## second transition state in the aqueous cleavage of the Si-O bond of Si(CH3)3-OSiH3 (a cluster model of a low-k organosilicate) by HO2⁻ (keeping its O-O bond), 3 further explicit waters, etchant at 1 mol/L, associative path; at this point: Si-O breaks
ωB97M-V/SMD//B3LYP-D4 results
Wiberg bond index of the Si–O bond to the leaving group: 0.22
IAO-derived charge of the silicon center: 1.52 e
partial charge on the leaving oxygen from intrinsic atomic orbital analysis: -1.02 e

## first transition state in the aqueous cleavage of the Si-O bond of Si(OH)3-OCH3 (a cluster model of deposited SiO2) by OH⁻, 3 further explicit waters, etchant at 1 mol/L, associative path; at this point: Si-O forms
ωB97M-V/SMD//B3LYP-D4 results
Wiberg bond index of the Si–O bond to the leaving group: 0.65
IAO-derived charge of the silicon center: 1.88 e
partial charge on the leaving oxygen from intrinsic atomic orbital analysis: -0.78 e
Si-O Wiberg bond order (forming bond): 0.21

## the second transition state in the aqueous cleavage of the Si-O bond of Si(OH)2-O in the ring Si(OH)2O(SiH2O)4 (a cluster model of SiO2) by water, 3 further explicit waters, in pure water, associative path; at this point: 2 H transfers
ωB97M-V/SMD//B3LYP-D4 results
Wiberg bond index of the Si–O bond to the leaving group: 0.53
IAO-derived charge of the silicon center: 1.87 e
partial charge on the leaving oxygen from intrinsic atomic orbital analysis: -1.03 e

## first intermediate in the aqueous cleavage of the Si-O bond of SiF3-OGe(OH)3 (a cluster model of SiGe's oxide) by OH⁻, 3 further explicit waters, etchant at 1 mol/L, associative path; at this point: adduct
ωB97M-V/SMD//B3LYP-D4 results
Wiberg bond index of the Si–O bond to the leaving group: 0.69
IAO-derived charge of the silicon center: 1.99 e
partial charge on the leaving oxygen from intrinsic atomic orbital analysis: -0.99 e